DFT results

GGA-PBE gives Ta5Nb3C8 (R3m) (-0.75% uniaxial strain along [0001]) a density of states within about 0.4 eV of the Fermi energy of 0.340 states/eV per atom, an E_strain of 0.886 meV atom⁻¹ and a uniaxial stress σ (positive in tension) of -3.332 GPa.
PW91 predicts that ordered Cd0.25Mg0.75O (P3m1) has a directionally averaged hole effective mass (harmonic mean) of 1.123 mₑ.
GGA-PBE predicts that ZrTi5N6 (C2/m) has an E_form of -1.76 eV per atom.
LDA predicts that Fe2PtNi9 (P4/mmm) (uniaxial [100] strain of -2%) has a net spin moment of 0.95 Bohr magnetons per atom.